First-principles data

Q: What does r2SCAN+rVV10 give for an isolated slab with 8 metal-atom layers built from bulk ferroelectric Pca21 ZrO2 in the (011) orientation (c as the polar axis, H⁺ adsorbed on the negative surface and O exchanged for N on the positive surface, 1 of each per cell of area 38 Å²) (remark: not checked against measurements)?
A: The average net cation charge from Bader analysis in cation layer 1, counted from the face with positive bound charge is 2.54 e, the average net cation charge from Bader analysis in cation layer 2, counted from the face with positive bound charge is 2.62 e, the average net cation charge from Bader analysis in cation layer 3, counted from the face with positive bound charge is 2.66 e, the average net cation charge from Bader analysis in cation layer 4, counted from the face with positive bound charge is 2.67 e, the average net cation charge from Bader analysis in cation layer 5, counted from the face with positive bound charge is 2.68 e and the average net cation charge from Bader analysis in cation layer 6, counted from the face with positive bound charge is 2.68 e.

Q: What does r2SCAN+rVV10 give for an unsupported (-101) nanosheet comprising 12 cationic layers of m-Hf0.5Zr0.5O2 (P21/c) (layered order with Hf and Zr each on every other plane, no surface passivation) (remark: not checked against measurements)?
A: The mean Bader charge of the cations in cation layer 1, counted inward from the surface and averaged over the two faces is 2.58 e, the mean Bader charge of the cations in cation layer 2, counted inward from the surface and averaged over the two faces is 2.66 e, the mean Bader charge of the cations in cation layer 3, counted inward from the surface and averaged over the two faces is 2.66 e, the mean Bader charge of the cations in cation layer 4, counted inward from the surface and averaged over the two faces is 2.66 e, the mean Bader charge of the cations in cation layer 5, counted inward from the surface and averaged over the two faces is 2.66 e and the mean Bader charge of the cations in cation layer 6, counted inward from the surface and averaged over the two faces is 2.66 e.

Task: estimate the r2SCAN+rVV10 result for a vacuum-separated HfO2 (112) slab containing 8 cation planes and constructed from the tetragonal structure (space group P42/nmc) (reference cell for hkl: 3.6 × 3.6 × 5.2 Å, adsorbate loading per face: 3 HCl per 36 Å²) (remark: not checked against measurements; it may have no barrier to the lower form; only metastable).
Answer: mean Bader charge of the cations in cation layer 1, counted inward from the surface and averaged over the two faces 2.63 e, mean Bader charge of the cations in cation layer 2, counted inward from the surface and averaged over the two faces 2.64 e, mean Bader charge of the cations in cation layer 3, counted inward from the surface and averaged over the two faces 2.69 e and mean Bader charge of the cations in cation layer 4, counted inward from the surface and averaged over the two faces 2.67 e